DFT results

| Formula | Theory | Remark | Result |
|---|---|---|---|
| cubic Ta(110)/hexagonal BN(0001) interface | r2SCAN+rVV10 | this method failed a lab check: work of separation | work of separation (WoS) 0.472 J/m2 |
| tetragonal ZrO2(001)/hexagonal MgTe(11-20) interface | r2SCAN+rVV10 | - | work of separation (WoS) 0.809 J/m2; minimum interfacial distance 1.95 Å; interface dipole -0.503 eV |
| cubic Al(100)/cubic NaCl(100) interface | r2SCAN+rVV10 | this method failed a lab check: work of separation | work of separation (WoS) 0.250 J/m2 |
| Pnma SrCaSn(100) on Fm-3m SrSe(100) | r2SCAN+rVV10 | - | work of separation (WoS) 0.591 J/m2; minimum interfacial distance 2.88 Å; interface dipole 0.0874 eV |
| Pmmn Cu3Al(100) on I-4 Ni3P(101) | r2SCAN+rVV10 | - | work of separation (WoS) 3.24 J/m2; minimum interfacial distance 2.28 Å; contact potential difference Φ(film) − Φ(substrate) -0.0697 eV |
| rhombohedral RbHoS2(0001)/tetragonal SnF4(001) interface | r2SCAN+rVV10 | - | work of separation (WoS) 0.589 J/m2; minimum interfacial distance 2.81 Å; interface dipole -5.39 eV |
| tetragonal InPS4(100)/monoclinic CaAl4O7(100) interface | r2SCAN+rVV10 | - | work of separation (WoS) 0.604 J/m2; minimum interfacial distance 2.11 Å; interface dipole 1.20 eV |
| W(110) [Im-3m]/tetragonal AgGaTe2(110) interface | r2SCAN+rVV10 | this method failed a lab check: work of separation | work of separation (WoS) 2.03 J/m2 |